DFT results

r²SCAN run on Dy6Co2Ga (Immm) finished: per-atom electron population of the occupied Ga(4p) states = 2.5, centroid of the occupied Ga 4p PDOS (EF = 0) = -1.70 eV
r²SCAN run on CoNi (C2/m) finished: per-atom electron population of the occupied Co(3d) states = 7.7, centroid of the occupied Co 3d PDOS (EF = 0) = -3.04 eV, per-atom electron population of the occupied Ni(3d) states = 8.8, centroid of the occupied Ni 3d PDOS (EF = 0) = -2.44 eV